crystal	space group	method	result
intermetallic IrRu6	R-3m, rhombohedral	GAM	density of states within about 0.2 eV of the Fermi level 1.094 states/eV per atom
intermetallic Sr2In6Cd	P-3m1, trigonal	DFT (PBEsol)	lowest optical phonon at the zone centre (negative if imaginary) 39.08 cm⁻¹
Ba2AuP	R3m	N12	elastic constant C33 42.24 GPa; elastic constant C44 13.80 GPa; Poisson's ratio (Hill average) 0.284; longitudinal speed of sound in a polycrystal 2.729 km/s; transverse speed of sound in a polycrystal 1.499 km/s; elastic Debye temperature 150.8 K
intermetallic CuVAl	I4mm, tetragonal	MACE-MPA-0 (machine-learned potential)	lowest optical phonon at the zone centre (negative if imaginary) 158.4 cm⁻¹